{"compound": "Mn2Mg2N", "space_group": "No. 123", "system": "uniaxially strained by +1% along [100]", "method": "DFT (PBE)", "remark": "not the ground state", "density of states within about 0.2 eV of the Fermi level [states/eV per atom]": 0.609, "spin polarisation near the Fermi level [%]": -20.96, "largest spin moment on one atom [μB]": 3.611}